DFT results

1. filled skutterudite CeRu₄P₁₂, on the r2SCAN structure: LC-ωPBE calculated band gap 3.42 eV [lab value: band gap 0.08 eV (filled skutterudite, NMR)]
2. LiH [No. 225]: DFT-HSE06 calculated band gap 3.96 eV